DFT results

Compound & Case & Functional & Remark & ⁷³Ge A-tensor principal component with the smallest absolute value [MHz] & Intermediate-magnitude principal value of the ⁷³Ge hyperfine tensor [MHz] & Largest-magnitude principal value of the ⁷³Ge hyperfine tensor [MHz] \\
\hline
Ge & substitutional manganese impurity, at the measured lattice, charge -1, spin 2, about Cs symmetry, nucleus: Ge with 4 Ge at 2.43 to 2.46 Å, 4.02 Å from the atom with the most spin, mean of 2 alike & HSE06 hybrid DFT & the isotropic part lacks core polarization & -3.03 & -3.10 & -3.43 \\